## As₂Se₃ (space group No. 12), substitutional niobium impurity at the arsenic site, on the 4i site with 6 Se neighbours at a mean 2.68 Å
HSE06 results
d_min(Nb–Se), q = +2: 2.39 Å
displacement of Nb from the lattice site in charge state +2: 0.01 Å
d_min(Nb–Se), q = +1: 2.53 Å
displacement of Nb from the lattice site in charge state +1: 0.10 Å
d_min(Nb–Se), q = 0: 2.63 Å
displacement of Nb from the lattice site in charge state 0: 0.18 Å